monoclinic BaAgAlGaSn (C2); DFT (r2SCAN); a: 6.545 Å; lattice parameter b: 11.76 Å; lattice constant c: 4.574 Å; ρ: 6.093 g cm⁻³; mean nearest-neighbor separation: 2.877 Å; mean bond length at the Ga site for 4-fold coordination: 2.762 Å
tetragonal Ti2NbZn3 (P4/mmm), Ta_Ti, 1 in 8; DFT (r2SCAN); a: 2.832 Å; lattice constant c: 11.55 Å; avg. dopant–NN distance (12 neighbors): 2.795 Å; per-atom volume change ΔV/V0: 0.218 %
monoclinic Mg3CdZn2S6 (Cm), Bi_Mg (site 1 of 3), 1 in 9; DFT (r2SCAN); a: 13.33 Å; lattice parameter b: 3.981 Å; lattice constant c: 11.30 Å; avg. dopant–NN distance (4 neighbors): 2.811 Å; per-atom volume change ΔV/V0: 2.411 %
hexagonal Zr3Nb2MoN6 (P-6m2), vanadium-on-niobium substitution, 1 in 8; DFT (r2SCAN); a: 3.034 Å; lattice constant c: 16.70 Å; avg. dopant–NN distance (6 neighbors): 2.169 Å; per-atom volume change ΔV/V0: -0.712 %